Calculated properties

Task: estimate the rev-vdW-DF2 result for monoclinic Sn<sub>4</sub>SeS<sub>3</sub> in Cm.
Answer: mean distance from Se to its 5 nearest neighbours 2.923 Å and mean distance from S to its 5 nearest neighbours 2.902 Å

Task: estimate the DFT (PBEsol) result for monoclinic Ge<sub>5</sub>Se<sub>5</sub>S in Cm.
Answer: mean distance from Se to its 5 nearest neighbours 2.710 Å and mean distance from S to its 5 nearest neighbours 2.633 Å

Task: estimate the DFT (PBEsol) result for monoclinic Ge<sub>5</sub>Se<sub>6</sub> in C2/m.
Answer: mean distance from Se to its 5 nearest neighbours 2.713 Å

Q: What does DFT (PBEsol) give for monoclinic Y<sub>4</sub>P<sub>4</sub>TeSe<sub>3</sub> in Cm?
A: The mean distance from Se to its 5 nearest neighbours is 2.930 Å and the mean distance from Te to its 5 nearest neighbours is 2.962 Å.

Task: estimate the r2SCAN+D3(BJ) result for orthorhombic V<sub>6</sub>Te<sub>3</sub>Se in Amm2.
Answer: mean distance from Se to its 5 nearest neighbours 2.555 Å

Q: What does r2SCAN+D3(BJ) give for V6TeSe3 in Amm2?
A: The mean distance from Se to its 5 nearest neighbours is 2.536 Å.

Q: What does DFT (PBEsol) give for Sn3TeSeS2 in P-1?
A: The mean distance from Se to its 5 nearest neighbours is 2.969 Å.